| compound | symmetry | case | functional | remark | defect formation energy [eV] |
|---|---|---|---|---|---|
| rock-salt PbSe | - | neutral interstitial F, 32-atom host supercell, Pb-rich regime | GGA-PBE | - | -1.74 |
| Ga3PAsSb | Imm2 | neutral Ga vacancy (next to 2 As and 2 P), 30-atom cell, from the pure elements | PBE+D3(BJ) | doubtful: it includes the strain energy of another functional's geometry | 3.08 |
| W2MoS6 | No. 8 | neutral W on the S site (site 2 of 6), 36 atoms per supercell, pure elements as reference | r2SCAN+rVV10 | doubtful: it includes the strain energy of another functional's geometry | 6.28 |
| VS2 | No. 194 | neutral interstitial F, 24-atom host supercell, S-rich regime | PBE+D3(BJ) | - | -1.25 |
| MoB4 | No. 71 | neutral B self-interstitial, 25-atom host supercell, Mo-rich regime | PET-MAD-S 1.6 (machine-learned potential) | - | 1.69 |
| B11 TiAu | P4/nmm | neutral Ti-on-Au antisite, 32-atom cell, Au-rich | PET-OMAD-S (machine-learned potential) | - | 2.06 |
| FeSi-type PtAl | - | neutral Al vacancy, 32-atom host supercell, Pt-rich regime | GGA-PBE | - | 0.88 |
| PbZnS2 | P63mc | neutral Pb vacancy, 32-atom cell, from the pure elements | LDA | - | 2.55 |
| AlCu2GaO4 | No. 164 | neutral Al vacancy, 32 atoms per supercell, pure elements as reference | MACE-MPA-0 (machine-learned potential) | - | 8.77 |
| SnSiO4 | Cmmm | neutral O vacancy (next to 1 Si and 2 Sn), under +1% of biaxial strain in the (001) plane ({001} on the underlying tetragonal axes), 24-atom cell, from the pure elements | MACE-MPA-0 (machine-learned potential) | - | 4.38 |
| NbWS3Te | No. 156 | neutral W on the Nb site, +0.8% biaxial strain in the (0001) plane of the ordered structure, 24-atom supercell, referenced to the pure elements | SevenNet-l3i5 (machine-learned potential) | doubtful: it includes the strain energy of another functional's geometry | 0.72 |
| Ga3B4As7 | Cm | neutral Ga vacancy (site 1 of 3), 42-atom cell, from the pure elements | GGA-PBEsol | - | 0.65 |
| Ga4PN3 | No. 215 | neutral N on the P site, 64 atoms per supercell, pure elements as reference | MACE-MPA-0 (machine-learned potential) | - | -1.36 |
| TiPtSi | I-4m2 | neutral Pt vacancy, under -0.8% of biaxial strain in the (001) plane (on the ordered crystal's own axes), 24-atom cell, from the pure elements | MS2 | doubtful: it includes the strain energy of another functional's geometry | 3.34 |
| InGa3Al2Sb6 | P3m1 | neutral Ga vacancy (site 2 of 3), 36-atom cell, from the pure elements | GGA-PBEsol | doubtful | 1.98 |
| Ni20B6Sn3 | No. 225 | neutral Ni vacancy (3-fold site), 29 atoms per supercell, pure elements as reference | PET-OMat-S (machine-learned potential) | - | 1.56 |
| InGaO3 II | - | neutral Ga self-interstitial, 30 atoms per supercell, pure elements as reference | PBE+D3(BJ) | doubtful: it includes the strain energy of another functional's geometry | 4.79 |
| GeSi5N8 | No. 6 | neutral interstitial Kr, 28 atoms per supercell, pure elements as reference | r²SCAN | - | 4.96 |
| Li2In2SeS3 | No. 5 | neutral Se on the S site (site 2 of 2), 48 atoms per supercell, pure elements as reference | rev-vdW-DF2 | doubtful: it includes the strain energy of another functional's geometry | 0.39 |
| HgZnTe2 | No. 115 | neutral Zn vacancy, 32 atoms per supercell, pure elements as reference | GGA-PBEsol | - | 1.86 |
| A15 Nb3Sn | Pm-3n | neutral Nb-on-Sn antisite, 32-atom cell, Sn-rich | GGA-PBE | doubtful: it includes the strain energy of another functional's geometry | 0.32 |
| Ta | Im-3m | neutral Ta interstitial, 32-atom cell, from the pure elements | r²SCAN | - | 6.94 |
| TiSi3C4 | Pmm2 | neutral Ti vacancy, 32-atom cell, from the pure elements | GGA-PBE | doubtful: it includes the strain energy of another functional's geometry | 6.18 |
| HfZr5N6 | No. 12 | neutral N self-interstitial, 24 atoms per supercell, pure elements as reference | r2SCAN+D3(BJ) | doubtful: it includes the strain energy of another functional's geometry | 2.89 |
| HfZr3Au6In6 | No. 42 | neutral In vacancy (next to 6 Au, 1 Hf, 2 In and 3 Zr), 32 atoms per supercell, pure elements as reference | GGA-PBE | - | 1.47 |
| InGa2AlAs4 | No. 115 | neutral In vacancy, 64 atoms per supercell, pure elements as reference | PET-OMat-S (machine-learned potential) | - | 2.31 |
| HfSiO4 | No. 65 | neutral Si vacancy, 24 atoms per supercell, pure elements as reference | GGA-PBE | doubtful: it includes the strain energy of another functional's geometry | 11.81 |
| ZrAl3 | No. 12 | neutral interstitial B, 32-atom host supercell, Al-rich regime | PET-OMAD-S (machine-learned potential) | - | 1.41 |
| stishovite (SiO2) | - | neutral interstitial H, 24-atom host supercell, O-rich regime | SevenNet-l3i5 (machine-learned potential) | - | 1.74 |
| ZnGeNAs | No. 156 | neutral N vacancy, 36 atoms per supercell, pure elements as reference | SevenNet-0 (machine-learned potential) | - | -0.09 |
| delta-MoN | P63mc | neutral N vacancy (site 2 of 2), 32-atom cell, N-rich | GGA-PBEsol | - | 2.07 |
| SiGe | No. 4 | neutral Si vacancy (site 7 of 8), 32-atom host supercell, Ge-rich regime | r²SCAN | doubtful | 3.16 |